First-principles data

Formula & System & Functional & Remark & Result \\
\hline
Si-O bond breaking by H2F3⁻(aq) in SiO2 modeled as a Si(OSiH3)2(OH)-OH cluster & 3 further explicit waters, etchant at 1 mol/L, associative path & r²SCAN-D4/SMD//B3LYP-D4 & this method missed its lab check & complexation free energy at 25 °C (reactant complex minus separated reactants) 2.6 kJ/mol; free energy of TS1 (Si–F formation with H transfer) relative to the isolated reactants at 25 °C 46.0 kJ/mol; relative Gibbs energy of the intermediate adduct (25 °C, separated reactants taken as zero) 15.0 kJ/mol; relative free energy of TS2 at 25 °C (Si-O cleavage, separated reactants taken as zero) 24.4 kJ/mol; Gibbs free energy of the product complex relative to the separated reactants at 25 °C 2.2 kJ/mol \\
Si–H bond breaking by F⁻ attack on SiH(GeH3)(OH)-H in water (cluster model for SiGe) & 3 further explicit waters, etchant at 1 mol/L, associative path & DLPNO-CCSD(T)/CBS//B3LYP-D4 plus ωB97M-V/SMD solvation & this method missed its lab check & complexation free energy at 25 °C (reactant complex minus separated reactants) 13.6 kJ/mol; G(first intermediate, adduct) − G(separated reactants) at 25 °C 35.2 kJ/mol; G(INT2) − G(separated reactants) at 25 °C (bond broken, new group on the center) 86.1 kJ/mol; Gibbs free energy of TS3 (2 H transfers) relative to the separated reactants at 25 °C 91.3 kJ/mol; Gibbs free energy of the product complex relative to the separated reactants at 25 °C -48.5 kJ/mol \\
oxidation of the Ge–Si bond in the SiGe cluster model GeH2(SiH3)-SiH3 by H2O2 in aqueous solution & 1 further explicit water, etchant at 1 mol/L, multistep oxidation & r²SCAN-D4/SMD//B3LYP-D4 & this method missed its lab check & complexation free energy at 25 °C (reactant complex minus separated reactants) 26.1 kJ/mol; ΔG‡(TS1) vs. separated reactants (Si–O formation, 25 °C) 134.3 kJ/mol; free energy of the intermediate before bond cleavage with respect to the isolated reactants at 25 °C 127.5 kJ/mol; Gibbs energy of the second transition state relative to the separated reactants (Ge-O forms, Ge-Si breaks and O-O breaks, 25 °C) 115.3 kJ/mol; Gibbs free energy of the product complex relative to the separated reactants at 25 °C -390.3 kJ/mol \\
aqueous cleavage of the Ge-Ge bond of Ge(OGeH3)2(GeH3)-GeH3 (a cluster model of germanium under its native oxide) by OH⁻ & 3 further explicit waters, etchant at 1 mol/L, associative path & LC-ωPBE-D3(BJ)/SMD//B3LYP-D4 & this method missed its lab check & complexation free energy at 25 °C (reactant complex minus separated reactants) 35.6 kJ/mol; ΔG‡(TS1) vs. separated reactants (Ge–O formation, 25 °C) 41.1 kJ/mol; G(first intermediate, adduct) − G(separated reactants) at 25 °C 33.2 kJ/mol; Gibbs energy change from the separated reactants to transition state 2 (Ge–Ge bond scission) at 25 °C 72.3 kJ/mol; G(INT2) − G(separated reactants) at 25 °C (bond broken, new group on the center) 65.9 kJ/mol; free energy of the H-transfer transition state TS3 relative to the isolated reactants at 25 °C 81.9 kJ/mol \\